DFT results

formula & symmetry & system & method & density of states within about 0.4 eV of the Fermi level [states/eV per atom] \\
\hline
tetragonal Ir5Sn7 & I4mm, tetragonal & Bi at the Sn position (site 1 of 3), 1 in 21 & r2SCAN+SOC & 0.334 \\